Simulation summary

r2SCAN run on NaPd2PtSi2 in Imm2 finished: unscreened free-carrier plasma energy ħω_p = 3.29 eV, unscreened plasma energy (minimum over polarisation directions) = 3.19 eV, lowest plasmon excitation energy = 16.79 eV, −Re(ε)/Im(ε) at a wavelength of 633 nm = 0.27, fraction of incident sunlight absorbed by an opaque specimen = 46 %, visible light transmittance of a 10 nm film = 33 %
r²SCAN shifted to the HSE06 gap run on elpasolite Cs2F6NaY in Fm-3m finished: static index of refraction (electronic only) = 1.50, electronic contribution to the dielectric constant = 2.25, refractive index at 589 nm = 1.51, ν_d = 88, absorption threshold for vertical transitions at α = 1 μm⁻¹ = 9.36 eV, computed energy difference ΔE (absorption onset minus band gap) = 0.05 eV
r2SCAN run on O3-type CrNaS2 in R-3m finished: Curie temperature = 33 K, T_MF = 147 K, Weiss temperature θ_W = 147 K, magnon bandwidth W = 43 meV; vs experiment: Curie-Weiss temperature 37 K
r2SCAN run on Y3RuAl3Si2 in P-62m finished: E_f = -0.81 eV atom⁻¹
r²SCAN+U run on Sr4CaFe5O15 in P4/m finished: saturation magnetisation μ_0M_s = 0.83 T, electron spin polarisation at ε_F = 99 %
r²SCAN+rVV10 run on Ce2CrCs2Se6 in C2/m finished: number of 5p electrons per cesium atom in filled states = 6.0, Cs 5p-band center vs. E_F (occupied states) = -8.99 eV, number of 5d electrons per cerium atom in filled states = 2.0, number of 4f electrons per cerium atom in filled states = 1.1, Ce 4f-band center vs. E_F (occupied states) = -0.68 eV, number of 3d electrons per chromium atom in filled states = 4.6
r2SCAN run on Au6Pd12Zr in R-3 finished: average Bader charge of Zr = 1.86 e, average Bader charge of Pd = -0.10 e, average Bader charge of Au = -0.12 e
r2SCAN run on Ag4AlZn3 in I4/mmm finished: imaginary part of the dielectric constant due to interband transitions at 3 eV = 9.7, imaginary part of the dielectric constant due to interband transitions at 5 eV = 2.9